Computed values

## HfZr3Ru4Co16 (space group P-43m)
PET-OMat-S (machine-learned potential) results
compression modulus: 187 GPa

## B2 NiAl (space group Pm-3m), Hf substituting for Ni, 1 in 16
r2SCAN meta-GGA results
a-axis lattice constant: 2.905 Å
mean distance between the dopant and its 8 nearest neighbours: 2.686 Å
change in cell volume per atom: 4.368 %

## Al₃Au₂Sc₃Zn (space group Cm)
BLYP results
remark: doubtful: it includes the strain energy of another functional's geometry
energy relative to the composition-weighted average of Sc₃Au₂Zn₄ and Sc₃Au₂Al₄ in their C2/m forms: -14.56 meV per atom

## Nb₂TiZn₆(101̄0) (space group P6/mmm), slab thickness = 18.9 Å
WC results
WF: 4.4 eV

## 4Ha-NbSe₂, tellurium atom occupying a selenium lattice site (site 1 of 4), doped with 12.5% tellurium
r2SCAN+D3(BJ) results
near-Fermi-level density of states (DOS, window half-width ≈ 0.4 eV): 0.733 states/eV per atom

## BiPd₁₂Y₃ (space group P4/mmm), neutral palladium vacancy (site 5 of 5), supercell size: 32 atoms
AM05 results
near-Fermi-level density of states (DOS, window half-width ≈ 0.4 eV): 0.431 states/eV per atom

## Pd2Cu (space group I4/mmm), Ag substituting for Cu, 1 in 9
r2SCAN meta-GGA results
energy of substitution: 0.5 eV

## NpSeO5 (space group P21/m), sheet, 2 layers
HISS results
highest spin magnetic moment among all atomic sites: 0.814 Bohr magnetons

## NaCl-type ORa(1 1 0), slab thickness = 10.0 Å
N12-SX results
CBM depth below vacuum: 1.1 eV

## Nb₅Te₄ (space group I4/m), rhenium atom occupying a niobium lattice site (12-fold site), on 1 of 25 sublattice sites
HSE06 hybrid DFT results
near-Fermi-level density of states (DOS, window half-width ≈ 0.4 eV): 0.325 states/eV per atom

## CdZn2SSe2 (space group I-4m2), (100) surface, 8.0 Å film
DFT (PBEsol) results
γ_surf: 0.4 J/m^2

## FeGa (space group R-3m), In substituting for Ga (site 1 of 3), 1 in 13
PBEsol+DMFT results
maximum dynamically screened moment of a d shell in the paramagnetic state: 1.941 Bohr magnetons
maximum short-time (τ = 0) d-shell moment: 2.389 Bohr magnetons